Simulation summary

| crystal | symmetry | theory | result |
|---|---|---|---|
| La2IrAl3 | R-3m, rhombohedral | DFT (r2SCAN) | width of the hyperbolic frequency range 0.00 eV; mean interband ε″ (800–2500 nm) 53 |
| Tl3DyBi2Se6 | C2/m | r2SCAN+rVV10 | formation energy per atom -0.87 eV per atom |